Computed values

[RPBE] In2BiAs(001) surface (I-42d) (remark: relaxed again to a volume 10% larger than its try's): adsorption energy of OH by RPBE = 0.56 eV
[RPBE] ThSi2-type YSi2 (I41/amd), (105) surface, slab: large: adsorption energy of OH by RPBE = -0.59 eV
[RPBE] Li3Rh2Bi2(0001) surface (R-3m): adsorption energy of OH by RPBE = -1.21 eV
[RPBE] Ir3S8(10-11) surface (R-3), slab: large: adsorption energy of OH by RPBE = 0.34 eV, adsorption energy of OOH by RPBE = 3.57 eV, adsorption energy of OH less that of OOH by RPBE = -3.228 eV
[RPBE] Pd5Te2(31-1) surface (C2/m), slab: large: adsorption energy of OH by RPBE = 0.80 eV
[RPBE] AgRhTe4 (P2/m), (100) surface (remark: relaxed again to a volume 11% larger than its try's): adsorption energy of OH by RPBE = 0.51 eV, adsorption energy of OOH by RPBE = 3.82 eV, adsorption energy of OH less that of OOH by RPBE = -3.315 eV
[RPBE] Sc2Zn16Ge(10-11) surface (R3m) (remark: relaxed again to a volume 8% larger than its try's): adsorption energy of OH by RPBE = -0.73 eV, adsorption energy of Cl by RPBE = -1.39 eV, adsorption energy of Cl less that of OH by RPBE = -0.66 eV
[RPBE] Ti3MoGa2 (P-3m1), slab: large (remark: −1.41 eV and −1.85 eV on other faces): adsorption energy of OH by RPBE = -2.027 eV
[RPBE] NiOsO4(010) surface (Cmmm): adsorption energy of OH by RPBE = 1.41 eV, adsorption energy of OOH by RPBE = 4.20 eV, adsorption energy of OH less that of OOH by RPBE = -2.796 eV
[RPBE] CaYZn10(001) surface (Pmmm) (remark: relaxed again to a volume 8% larger than its try's): adsorption energy of OH by RPBE = -1.76 eV, adsorption energy of Cl by RPBE = -2.43 eV, adsorption energy of Cl less that of OH by RPBE = -0.665 eV
[RPBE] YAu4Zn6(20-21) surface (P-6m2): adsorption energy of OH by RPBE = -1.15 eV, adsorption energy of Cl by RPBE = -1.65 eV, adsorption energy of Cl less that of OH by RPBE = -0.499 eV
[RPBE] Ag6HgIn(001) surface (Amm2) (remark: relaxed again into space group P-6m2, with a volume 8% larger than its try's): adsorption energy of OH by RPBE = 0.35 eV